Formula	Symmetry	Case	Method	Remark	ω_harm [1/cm]	ω_harm (³²S → ³⁴S at the defect S atom) [1/cm]
α-quartz SiO2	P3221	S on O's site next to Zr on Si's site, charge +3, C1 symmetry, local vibrational mode: the only one, mainly a stretch of O-S, in a phonon gap	DFT (r2SCAN)	its lab check passed, but had no case like this; may lie within the host's longitudinal optical band	891	885